Simulation summary

r2SCAN run on non-crystalline In-Ga oxide of metal composition In:Ga = 1:5, O atom (bonded to 1 In and 2 Ga at 1.82 to 2.21 Å) (the highest in coupling of 3 such), quenched, defect-free, sample ID 6 (remark: such values missed their lab check; a learned potential made the glass) finished: NQCC C_Q for ¹⁷O = 6.06 MHz, asymmetry parameter of the nuclear quadrupole interaction = 0.47
LAK on r2SCAN geometries run on non-crystalline In-Zn oxide of metal composition In:Zn = 5:1, O atom (bonded to 3 In; 3.11 Å from the defect) at an O vacancy holding two H (charge 0; as two H on metals; the missing O was bonded to 2 In and 1 Zn; nearest metals Zn at 1.9 Å, In at 2.2 Å, In at 2.4 Å, Zn at 3.2 Å and In at 3.4 Å) (remark: such values missed their lab check; a learned potential made the glass; the structure isn't a minimum in HSE06) finished: NQCC C_Q for ¹⁷O = 3.76 MHz
HSE06 on r2SCAN geometries run on amorphous In-Ga-Zn oxide (In:Ga:Zn = 5:1:6), O atom (bonded to 2 In, 1 Ga and 1 Zn at 1.88 to 2.39 Å), defect-free, quenched sample 5 (remark: such values missed their lab check; a learned potential made the glass; the sign means little, as η is near 1) finished: NQCC C_Q for ¹⁷O = 1.90 MHz
HSE06 on r2SCAN geometries run on non-crystalline In–Ga–Zn oxide with [In]:[Ga]:[Zn] = 3:2:1, O atom (bonded to 2 In and 1 Ga at 1.83 to 2.28 Å), quenched, defect-free, sample ID 7 (remark: such values missed their lab check; a learned potential made the glass) finished: NQCC C_Q for ¹⁷O = -3.86 MHz
r2SCAN run on amorphous Ga-Zn oxide (Ga:Zn = 5:1), O atom (bonded to 3 Ga; 2.87 Å from the defect) at an O vacancy holding one H (charge -1; as H on metal; the missing O was bonded to 2 Ga and 2 Zn; nearest metals Zn at 1.6 Å, Ga at 1.8 Å, Ga at 2.1 Å, Zn at 2.2 Å and Ga at 3.2 Å) (remark: such values missed their lab check; a learned potential made the glass; metals trap two of the electrons) finished: NQCC C_Q for ¹⁷O = 5.75 MHz, asymmetry parameter of the nuclear quadrupole interaction = 0.17
r2SCAN run on non-crystalline In–Ga–Zn oxide with [In]:[Ga]:[Zn] = 1:3:6, O atom (bonded to 1 Ga and 3 Zn; 2.56 Å from the defect) at an O vacancy holding one H (charge -1; as H on metal; the missing O was bonded to 4 Zn; nearest metals Zn at 1.6 Å, Zn at 1.8 Å, Zn at 1.8 Å, Zn at 2.3 Å and Zn at 3.1 Å) (remark: such values missed their lab check; a learned potential made the glass; metals trap two of the electrons, and in HSE06 such forms are almost never as stable as charge +1) finished: NQCC C_Q for ¹⁷O = -3.51 MHz, asymmetry parameter of the nuclear quadrupole interaction = 0.09
r2SCAN run on non-crystalline In–Ga–Zn oxide with [In]:[Ga]:[Zn] = 1:4:1, O atom (bonded to 1 In and 2 Ga; 1.85 Å from the defect) at an O vacancy (charge +2; the missing O was bonded to 3 Ga; nearest metals Ga at 2.3 Å, Ga at 2.3 Å, Ga at 2.9 Å, Zn at 3.0 Å and Ga at 3.0 Å) (remark: such values missed their lab check; a learned potential made the glass; includes a lasting rearrangement of the glass; the sign means little, as η is near 1) finished: NQCC C_Q for ¹⁷O = 4.58 MHz, asymmetry parameter of the nuclear quadrupole interaction = 1
HSE06 on r2SCAN geometries run on non-crystalline In-Zn oxide of metal composition In:Zn = 1:5, O atom (bonded to 2 In and 2 Zn; 2.86 Å from the defect) at an O vacancy (charge +2; the missing O was bonded to 4 Zn; nearest metals Zn at 2.2 Å, Zn at 2.2 Å, Zn at 2.3 Å, Zn at 2.6 Å and In at 2.9 Å) (remark: such values missed their lab check; a learned potential made the glass) finished: NQCC C_Q for ¹⁷O = 4.11 MHz
r2SCAN run on amorphous In-Zn oxide (In:Zn = 1:1), O atom (bonded to 1 In and 2 Zn; 3.32 Å from the defect) at an O vacancy (charge 0; the missing O was bonded to 1 In and 3 Zn; nearest metals In at 1.5 Å, Zn at 1.9 Å, Zn at 2.2 Å, Zn at 2.9 Å and Zn at 3.3 Å) (remark: such values missed their lab check; a learned potential made the glass) finished: NQCC C_Q for ¹⁷O = 3.85 MHz, asymmetry parameter of the nuclear quadrupole interaction = 0.78
LAK on r2SCAN geometries run on amorphous In-Ga oxide (In:Ga = 1:2), O atom (of a hydroxyl; neighbours Ga at 1.88 Å (which has 4 O), Ga at 1.91 Å (5 O); H at 0.984 Å; 0.98 Å from the defect) at interstitial H (charge +1; as a hydroxyl; nearest metals Ga at 2.6 Å, Ga at 2.6 Å, Ga at 2.7 Å, Ga at 3.1 Å and In at 3.3 Å) (remark: such values missed their lab check; a learned potential made the glass; includes a lasting rearrangement of the glass; the sign means little, as η is near 1) finished: NQCC C_Q for ¹⁷O = 6.23 MHz, asymmetry parameter of the nuclear quadrupole interaction = 0.91
HSE06 on r2SCAN geometries run on non-crystalline In-Zn oxide of metal composition In:Zn = 2:1, O atom (bonded to 3 In and 1 Zn; 2.94 Å from the defect) at an O vacancy holding one H (charge +1; as H on metal; the missing O was bonded to 3 In and 1 Zn; nearest metals In at 2.1 Å, In at 2.2 Å, In at 2.5 Å, Zn at 2.7 Å and In at 3.6 Å) (remark: such values missed their lab check; a learned potential made the glass; includes a lasting rearrangement of the glass) finished: NQCC C_Q for ¹⁷O = 1.78 MHz
HSE06 on r2SCAN geometries run on non-crystalline Ga-Zn oxide of metal composition Ga:Zn = 2:1, O atom (bonded to 2 Ga and 1 Zn at 1.84 to 1.96 Å), quenched, defect-free, sample ID 5 (remark: such values missed their lab check; a learned potential made the glass) finished: NQCC C_Q for ¹⁷O = 5.55 MHz
LAK on r2SCAN geometries run on non-crystalline In–Ga–Zn oxide with [In]:[Ga]:[Zn] = 3:1:1, O atom (bonded to 2 In and 1 Ga; 3.52 Å from the defect) at interstitial H (charge +1; as a hydroxyl; nearest metals Zn at 2.2 Å, In at 2.4 Å, In at 2.6 Å, Ga at 2.6 Å and In at 2.9 Å) (remark: such values missed their lab check; a learned potential made the glass) finished: NQCC C_Q for ¹⁷O = 3.19 MHz
r2SCAN run on amorphous Ga-Zn oxide (Ga:Zn = 1:1), O atom (bonded to 2 Ga and 1 Zn; 2.78 Å from the defect) at an O vacancy holding one H (charge -1; as H on metal; the missing O was bonded to 1 Ga and 3 Zn; nearest metals Ga at 1.8 Å, Zn at 2.6 Å, Zn at 2.6 Å, Zn at 2.7 Å and Ga at 2.8 Å) (remark: such values missed their lab check; a learned potential made the glass; metals trap two of the electrons; includes a lasting rearrangement of the glass) finished: NQCC C_Q for ¹⁷O = 5.61 MHz, asymmetry parameter of the nuclear quadrupole interaction = 0.47
LAK on r2SCAN geometries run on non-crystalline In–Ga–Zn oxide with [In]:[Ga]:[Zn] = 1:2:1, O atom (bonded to 1 In and 2 Ga; 2.07 Å from the defect) at an O vacancy (charge +2; the missing O was bonded to 1 In and 3 Ga; nearest metals In at 2.0 Å, Ga at 2.3 Å, Ga at 2.3 Å, Ga at 2.6 Å and Ga at 3.4 Å) (remark: such values missed their lab check; a learned potential made the glass; includes a lasting rearrangement of the glass) finished: NQCC C_Q for ¹⁷O = 5.51 MHz
HSE06 on r2SCAN geometries run on non-crystalline In–Ga–Zn oxide with [In]:[Ga]:[Zn] = 1:3:2, O atom (bonded to 1 Ga and 2 Zn; 3.84 Å from the defect) at interstitial H (charge +1; as a hydroxyl; nearest metals Zn at 2.4 Å, In at 2.5 Å, Zn at 2.6 Å, Ga at 2.8 Å and Zn at 3.5 Å) (remark: such values missed their lab check; a learned potential made the glass) finished: NQCC C_Q for ¹⁷O = 4.62 MHz